Computed values

Cr-Be-Al compound CrBe4Al (P63mc)
functional: PBEsol
net magnetization: 0.00 μB per atom

Cs2RbCdI5 (I4/mcm)
functional: HSE06
calculated VBM–CBM gap: 3.78 eV

LuYTaVO8 (C2)
functional: HSE06
calculated direct gap Eg^dir: 4.21 eV

TaMnB (tantalum manganese boride) (P-62m)
functional: PBE
K0: 289 GPa

BaS2 (barium sulfide) (P63/mmc)
functional: HSE06+D3
net magnetization: 0.00 μB per atom

CuGaSiSe4 (I-4)
functional: r2SCAN+rVV10
Debye sound velocity: 2.74 km s⁻¹
maximum speed of sound in any direction: 4.62 km s⁻¹
min. single-crystal sound speed (all directions): 1.98 km s⁻¹
acoustic impedance Z (polycrystal): 21.8 MRayl
minimum lattice thermal conductivity at 300 K (Cahill model): 0.61 W m-1 K-1

FeScO3 (iron scandium oxide) (P63cm)
functional: r2SCAN+U
E_form: -2.80 eV/atom

MgNbVB6 (magnesium niobium vanadium boride) (P-6m2)
functional: r2SCAN
net magnetization: 0.00 μB per atom

AgCuZnF6 (R-3)
functional: r2SCAN
E_form: -1.86 eV/atom

Ag2MoO4 (silver molybdenum oxide) (Fd-3m)
functional: PBE
net magnetization: 0.00 μB per atom

Rb4Ge4Si3O16 (R3m)
functional: r2SCAN
theoretical density: 3.81 g/cm^3
cohesive energy: 5.21 eV/atom

MnMoTeO6 (P21212)
functional: HSE06
calculated VBM–CBM gap: 3.11 eV

Ta3Mo3N4 (P4mm)
functional: r2SCAN
net magnetization: 0.00 μB per atom

La2AlGe2 (lanthanum aluminum germanide) (Amm2)
functional: r2SCAN
remark: the magnetic order is undecided
largest site-resolved magnetic moment: 0.19 μ_B
magnetisation μ0M: 0.05 T
spin polarization ratio at the Fermi energy (absolute value): 5 %
energy change from FM to the most stable non-FM ordering: 2 meV per magnetic atom

U5BN4 (I4/m)
functional: r2SCAN
volume: 15.4 Å³/atom

L21 GdCu2In
functional: r2SCAN
modulus of rigidity (G): 39.4 GPa
tensile modulus: 103 GPa

TlBeF3 (thallium beryllium fluoride) (Pnma)
functional: r2SCAN+rVV10
volume: 14.8 Å³/atom

Pb3Rh2Te3 (lead rhodium telluride) (R-3)
functional: r2SCAN+rVV10
net magnetization: 0.00 μB per atom

Y2NiFeO6 (yttrium nickel iron oxide) (P21/c)
functional: r2SCAN+U
largest site-resolved magnetic moment: 3.72 μ_B
magnetisation μ0M: 0.64 T
spin polarization ratio at the Fermi energy (absolute value): 100 %
energy change from FM to the most stable non-FM ordering: 15 meV per magnetic atom

AlSiTe3 (P-31m)
functional: HSE06
calculated VBM–CBM gap: 1.79 eV

RbCr3O8 (rubidium chromium oxide) (P-3m1)
functional: r2SCAN
volume: 15.9 Å³/atom

Ti-Ni-Pd compound Ti2NiPd (Pmm2)
functional: r2SCAN
calculated VBM–CBM gap: 0.00 eV

BaSrI4 (barium strontium iodide) (P21/m)
functional: r2SCAN+rVV10
theoretical density: 5.05 g/cm^3
cohesive energy: 3.67 eV/atom

YAcPdSe3 (yttrium actinium palladium selenide) (Cmcm)
functional: r2SCAN
net magnetization: 0.00 μB per atom

Pb2PdCl6 (lead palladium chloride) (P21/c)
functional: HSE06+D3
calculated VBM–CBM gap: 2.99 eV

Th-Bi compound ThBi2 (P4/nmm)
functional: PET-OMat, quasi-harmonic to first order, on a structure that the potential relaxed and DFT didn't
average linear thermal expansion coefficient at 300 K (machine-learning potential): 10.9 ×10⁻⁶ K⁻¹
mean linear thermal expansion coefficient from 300 to 1000 K predicted by a machine-learning potential: 11.0 ×10⁻⁶ K⁻¹
MLIP-predicted mode-averaged Gruneisen parameter at T = 300 K: 1.59
thermal pressure coefficient at 300 K from a machine-learning potential: 2.00 MPa/K
αa(300 K) from a machine-learned interatomic potential: 17.0 ×10⁻⁶ K⁻¹
αb (300 K, MLIP): 17.0 ×10⁻⁶ K⁻¹

CsRb2OCl (I4/mcm)
functional: HSE06
calculated VBM–CBM gap: 1.70 eV

Hf2AlN MAX phase (P63/mmc)
functional: r2SCAN
E_form: -1.17 eV/atom

Cu2PdI4 (copper palladium iodide) (P-1), no spin
functional: HSE06+D3
volume: 27.8 Å³/atom

MnCrO4 (manganese chromium oxide) (P2/c)
functional: r2SCAN+U
theoretical density: 5.10 g/cm^3
electronic DOS g(EF): 0.095 per eV per atom

NaAuH2 (sodium gold hydride) (R-3m)
functional: HSE06
calculated direct gap Eg^dir: 2.74 eV

CdCoTe2 (cadmium cobalt telluride) (Pmc21)
functional: r2SCAN+rVV10
theoretical density: 5.89 g/cm^3
E_hull (compound itself excluded from the hull): 115 meV/atom
cohesive energy: 3.05 eV/atom